aluminum arsenide in #216, (110) cleavage, separated between two adjacent mixed Al–As layers, originally 2.01 Å apart | r2SCAN | density of broken bonds 8.8 per nm² | longitudinal elastic stiffness along the plane's normal 145 GPa
NaCl in Fm-3m, cleavage on the (111) plane, cut between atomic planes 1.62 Å apart, with Na outermost on one side and Cl on the other | r2SCAN | density of broken bonds 22.1 per nm² | longitudinal elastic stiffness along the plane's normal 48 GPa
titanium carbide in #225, (100) cleavage, separated between two adjacent mixed Ti–C layers, originally 2.16 Å apart | r2SCAN | density of broken bonds 21.4 per nm² | longitudinal elastic stiffness along the plane's normal 531 GPa
titanium nitride in #225, (211) cleavage, separated between two adjacent mixed Ti–N layers, originally 0.86 Å apart | r2SCAN | density of broken bonds 36.5 per nm² | longitudinal elastic stiffness along the plane's normal 564 GPa
Cu in Fm-3m, cleavage on the (100) plane, cut between atomic planes 1.79 Å apart | r2SCAN | density of broken bonds 62.7 per nm² | longitudinal elastic stiffness along the plane's normal 202 GPa
titanium disilicide in #70, (010) cleavage, C54-type structure, setting with b < a < c, cleavage between layers 1.20 Å apart, mixed Ti/Si termination on both faces | r2SCAN | density of broken bonds 51.3 per nm² | longitudinal elastic stiffness along the plane's normal 338 GPa
HfSi2 in Cmcm, cleavage on the (001) plane, C49 structure, axes c < a < b, cut between atomic planes 1.82 Å apart, with Hf and Si outermost on both sides | r2SCAN | density of broken bonds 33.7 per nm² | longitudinal elastic stiffness along the plane's normal 304 GPa